Crystal	Symmetry	System	Functional	Remark	Substitution energy E_sub [eV]
Mg2ScPd2	P-3m1	zinc substitutional on magnesium (ZnMg), substituted fraction x = 1/12	DFT (LDA)	doubtful: it includes the strain energy of another functional's geometry	0.30
L12-ordered CoPt3	-	aluminum substitutional on cobalt (AlCo), substituted fraction x = 1/8	PET-OMat-S (machine-learned potential)	-	-2.27
Ga7AlSb8	Amm2	zinc substitutional on gallium (ZnGa) (site 3 of 4), substituted fraction x = 1/14	DFT-PBEsol	doubtful	0.26
Ir2Ni8Zn	C2/m	Pt substituting for Ir, 1 in 6	DFT-PBEsol	-	-0.07
Rh3Bi2S2	I2_13	phosphorus substitutional on sulfur (PS), substituted fraction x = 1/8	MS-PBEl	doubtful: it includes the strain energy of another functional's geometry	0.22
Mg2Y3Au2AgIn	Cm	platinum substitutional on gold (PtAu), substituted fraction x = 1/6	DFT-PBEsol	-	-0.64
Y2Pd2In	P4/mbm	nickel substitutional on palladium (NiPd), substituted fraction x = 1/12	vdW-DF-cx	doubtful: it includes the strain energy of another functional's geometry	0.90
In2AlAs3	P1	zinc substitutional on indium (ZnIn) (site 1 of 4), substituted fraction x = 1/12	DFT-r2SCAN	-	0.69
Nb2CuCS2	P3m1	W substituting for Nb (3-fold site), 1 in 8	SevenNet-l3i5 (machine-learned potential)	-	1.46
LiNbO3-type LiTaO3	-	selenium substitutional on oxygen (SeO), substituted fraction x = 1/24	DFT-PBEsol	doubtful: the cell isn't fully relaxed	5.58
Ti3Ta2NbRu6	P4mm	molybdenum substitutional on tantalum (MoTa) (site 2 of 2), substituted fraction x = 1/4	DFT-r2SCAN	-	1.34
Ag2Ga2S3Te	C2	bromine substitutional on sulfur (BrS) (site 1 of 2), substituted fraction x = 1/12	DFT-r2SCAN	-	1.40